Calculated properties

Task: estimate the r2SCAN+rVV10 result for La10Cu2Sn3Bi3 (P-62m).
Answer: site magnetic moment (max.) 0.42 μB, magnetisation μ$_{0M}$ 0.12 T and modulus of the electron spin polarization P(E$_F$) 9 %